compound  space group  system  theory  remark  result
monoclinic SnRhBr5  P21  -  HSE06 hybrid DFT  -  calculated electronic band gap 2.78 eV
tetragonal Zr5Te4  I4/m  (1 2 0) face  r2SCAN meta-GGA  -  surface energy γ 0.63 J/m2
cubic ZrZn26Se27  F-43m  -  r2SCAN+rVV10  the magnetic order is undecided  net magnetization 0.04 Bohr magnetons per atom
sulvanite-type TaCu3Te4  -  -  r2SCAN meta-GGA  -  net magnetization 0.00 Bohr magnetons per atom
monoclinic Ni2Zr7As8  Pm  -  r2SCAN meta-GGA  -  formation energy per atom -1.09 eV per atom
rhombohedral Hf5Sc2KN8  R-3m  -  r2SCAN meta-GGA  -  volume 12.3 Å3/atom
orthorhombic Y2Ba3O6  Cmce  -  r2SCAN meta-GGA  -  modulus of rigidity (G) 29 GPa; Young's modulus 76 GPa
rhombohedral Dy2CF2  R-3m  -  r2SCAN+rVV10  -  volumetric mass density 8.05 g cm⁻³; decomposition energy (negative if stable) 96 meV/atom